DFT (PBEsol) gives grain-boundary diffusion of Cu along the Σ11 (113)[1-10] symmetric tilt boundary of fcc Ir (remark: the same calculation in r2SCAN missed its lab check) a ΔE<sub>seg</sub> (reference: most stable solute site in bulk Ir, negative = segregation favored) of -0.23 eV.